Crystal; Symmetry; Functional; Remark; Net moment [μB/atom]
orthorhombic IrNiO4; No. 65; r2SCANh; the magnetic order is undecided; 0.00